{"formula": "calcite-type GaBO₃", "case": "on the r2SCAN structure", "xc": "PBE0", "calculated least direct gap [eV]": 7.01}